Computed values

| Crystal | Space group | System | Functional | Remark | Aluminum-27 A-tensor principal value closest to zero [MHz] | Intermediate-magnitude principal component of A(²⁷Al) [MHz] | Largest-magnitude principal component of A(²⁷Al) [MHz] |
|---|---|---|---|---|---|---|---|
| wurtzite AlN | P63mc | Ge on Al's site, charge 0, spin 1/2, about Cs symmetry, nucleus: Al with 4 N at 1.86 to 1.89 Å, 3.2 Å from the atom with the most spin | DFT-HSE06 | this charge is never the stable one; the isotropic part lacks core polarization | 18.4 | 18.5 | 24.5 |
| sapphire (alumina) | - | Cu(i), charge +3, spin 1, about S6 symmetry, nucleus: Al with 6 O at 1.80 to 1.98 Å, 2.28 Å from the atom with the most spin, mean of 2 alike | DFT-HSE06 | the isotropic part lacks core polarization | -4.58 | -6.46 | -6.46 |